When BiGaGe7O18 (P4_2nm) (carriers: electrons) is calculated with HSE06, the least vertical distance from the electrons' band to the next, near its edge, in HSE06 is 0.09 eV and the least vertical distance from the electrons' band to the next, near its edge, in HSE06, up to 5 eV is 0.09 eV.